First-principles data

GaPbAg4La2 in R-3m, shear strain of +3.6% between the [1-100] and [0001] directions; DFT (LDA); DOS within ~0.2 eV of E_F 0.303 states/eV per atom; E_strained − E_unstrained 0.465 meV/atom; shear stress σ_s 0.333 GPa
LiCdAuSn in F-43m; DFT (r2SCAN); DOS within ~0.2 eV of E_F 0.227 states/eV per atom; average band velocity magnitude at E_F 10.88 10⁵ m/s; elastic constant C11 70.99 GPa; elastic constant C12 71.37 GPa; elastic constant C44 29.26 GPa